{"compound": "porous organosilicate glass (SiCOH) with a CH3:Si ratio of 2:3 (Si₂₇C₁₈O₄₅H₅₄ model)", "system": "reaction Si-O + H2 → Si-H + H-O of one molecule with one Si-O bond, at one 1.62 Å bond picked as typical, with the attacked Si bonded to 3 O and 1 C, and the leaving O to 2 Si at an angle of 139° to the bond", "method": "r²SCAN+rVV10", "remark": "this method missed its lab check on reaction energies; the glass is a bond-switching model", "Gibbs energy of reaction ΔrG (25 °C, all partial pressures 1 bar) [eV]": 1.82, "Gibbs energy of reaction ΔrG (400 °C, all partial pressures 1 bar) [eV]": 2.27, "Gibbs energy of reaction ΔrG (900 °C, all partial pressures 1 bar) [eV]": 2.88}
{"compound": "amorphous InGaZnO4", "system": "In atom (bonded to 6 O at 2.07 to 2.28 Å), defect-free, quenched sample 6", "method": "HSE06 on r²SCAN geometries", "remark": "such values missed their lab check, which had only other elements; a learned potential made the glass", "QCC C_Q for In-115 [MHz]": 188}
{"compound": "gaseous Zr(NH2)", "system": "name: amidozirconium", "method": "ωB97M-V//ωB97X-D3(BJ)", "remark": "a ground state's spin is unsure; not a one-electron transition, so may not be a spectrum's first strong band", "anion relaxation energy (E_relaxed − E_neutral geometry) [eV]": -0.07}
{"compound": "an isolated pair of neutral Sc and Mn atoms", "system": "lowest electronic state found, relative to the separate atoms", "method": "scalar-relativistic ωB97M-V", "remark": "not checked against measurements", "energy relative to the separated atoms at R = 0.2 Å [eV]": 9888.5, "energy relative to the separated atoms at R = 0.25 Å [eV]": 6144.8, "energy relative to the separated atoms at R = 0.3 Å [eV]": 3958.2, "energy relative to the separated atoms at R = 0.35 Å [eV]": 2647.3, "energy relative to the separated atoms at R = 0.4 Å [eV]": 1845.2, "energy relative to the separated atoms at R = 0.45 Å [eV]": 1337.8}